Co₅PtCu (space group I4mm)
functional: TM
net magnetization: 1.26 μ_B/atom

FeNi₅ (space group Cmmm)
functional: MGGAC
net magnetization: 1.11 μ_B/atom

BaCu₃O₄ (space group Cmmm), +2.25% uniaxial strain along [001]
functional: LDA
remark: doubtful
net magnetization: 0.00 μ_B/atom

Rb₃MnO₄ (space group I4̄2m), at 1 GPa
functional: r²SCAN
net magnetization: 0.25 μ_B/atom

Li₄RhO₄ (space group I4/m)
functional: HSE06
net magnetization: 0.33 μ_B/atom

Sr₂NiO₄ (space group I4/mmm), spins alternating (101) planes
functional: PBEsol
net magnetization: 0.00 μ_B/atom

BaIrSiO₆ (space group P312)
functional: PBEsol+SOC
net magnetization: 0.13 μ_B/atom

LiFeSe₂ (space group R3̄m)
functional: r²SCAN
net magnetization: 1.16 μ_B/atom